DFT results

When a neutral tungsten-on-molybdenum antisite (WMo) (next to 4 Nb and 4 W) in Mo<sub>2</sub>Nb<sub>2</sub>W<sub>3</sub> (R3m) (simulation box of 28 atoms) is calculated with DFT (PBE), the density of states within about 0.4 eV of the Fermi level is 0.462 states/eV per atom.
When bulk O2Ti (rutile, P42/mnm) is measured, the band gap is 3.0 eV (bulk). We ran DFT (PBE) on a (101) slab of rutile (O<sub>2</sub>Ti) (d<sub>slab</sub> = 7.5 Å) and found that its calculated band gap is 1.9 eV.
We ran DFT (r2SCAN) on a silicon-for-gallium substitution (SiGa) in GaIn<sub>2</sub>O<sub>6</sub>Sc (R3) (sublattice concentration 1/4) and found that its calculated widest gap near the Fermi level is 2.891 eV and its calculated gap between filled and empty levels is 0.000 eV.
In the lab, Ni (Fm-3m) shows a mean surface energy of 1.9 J/m². When a (10-10) slab of hexagonal close-packed Ni (d<sub>slab</sub> = 4.2 Å) is calculated with MEAM (force field), the surface energy is 1.7 J/m2.
We ran PET-OMat-S (machine-learned potential) on a neutral H interstitial in MgZnO2 (Pmc21) (32-atom cell, from the pure elements) and found that its formation energy is 1.5 eV.
When a neutral native platinum interstitial (Pt<sub>i</sub>) in Cs<sub>2</sub>I<sub>6</sub>Pt (Fm-3m) (36-site supercell, all Δμ = 0 relative to the elemental phases) is calculated with MACE-MPA-0 (machine-learned potential), the formation energy is 0.5 eV.
When Na substituting for Pb (site 2 of 2) in Pb3Se2Te (C2/m) (1 in 15) is calculated with PET-OMat-S (machine-learned potential), the substitution energy is -0.7 eV.
When a sheet of SnGe2Bi3Sb3Se12 is calculated with revPBE, the density of states within about 0.4 eV of the Fermi level is 0.140 states/eV per atom.
When Hf<sub>3</sub>O<sub>12</sub>Pb<sub>4</sub>Zr (I4mm) is calculated with DFT (PBEsol), the density is 9.694 g/cm³, the mean distance to the nearest neighbour is 2.130 Å, the lattice constant a is 8.206 Å, the lattice constant c is 8.382 Å, the mean distance from Hf to its 6 nearest neighbours is 2.074 Å and the mean distance from Zr to its 6 nearest neighbours is 2.090 Å.
When the (100) surface of Sc4YN5 (C2/m) (9.4 Å film) is calculated with DFT (r2SCAN), the surface energy is 3.1 J/m2.
When a (001) slab of CN<sub>2</sub>NbTi<sub>2</sub> (Immm) (d<sub>slab</sub> = 18.3 Å) is calculated with DFT (PBE) (remark: doubtful: it includes the strain energy of another functional's geometry), the surface energy is 2.4 J/m2.
When CdGe<sub>2</sub>P<sub>4</sub>Zn (I-4) is calculated with DFT (LDA), the highest zone-centre vibration of the computed cell is 391.9 cm⁻¹ and the energy of mixing from CdGeP2 and ZnGeP2 in the I-42d structure is 10.90 meV/atom.
We ran DFT (r2SCAN) on MoSiTi (Ima2) and found that its density of states within about 0.4 eV of the Fermi level is 0.699 states/eV per atom.
We ran DFT (PBEsol) on a neutral germanium-on-carbon antisite (GeC) in CGe<sub>2</sub>Sn<sub>3</sub> (P3m1) (simulation box of 24 atoms) and found that its density of states within about 0.4 eV of the Fermi level is 0.147 states/eV per atom.
When an indium-for-tin substitution (InSn) in AgSn<sub>2</sub> (Fm-3m) (sublattice concentration 1/16) is calculated with rev-vdW-DF2 (remark: doubtful), the density of states within about 0.4 eV of the Fermi level is 0.478 states/eV per atom.
We ran DFT (PBEsol) on Nb<sub>4</sub>P<sub>4</sub>S<sub>3</sub>Se (C2) (remark: doubtful: the average over energy may be far from the value at the Fermi level itself, and can even change the other way) and found that its density of states within about 0.4 eV of the Fermi level is 0.509 states/eV per atom.